Formula  Symmetry  Theory  Result
Cu2O2SeTeY2  P4mm  r2SCAN  computed direct gap Eg^dir 1.57 eV; computed SOC-corrected band gap 1.43 eV
CoF6GaNa  P-31c  HSE06  computed direct gap Eg^dir 5.14 eV